First-principles data

Calculations on a neutral Nb monovacancy (VNb) in NbMoSSe3 in P3m1, No. 156 (supercell size: 24 atoms) with PBE+D2 yield an average DOS within approximately ±0.4 eV of the Fermi level of 0.250 states/eV per atom.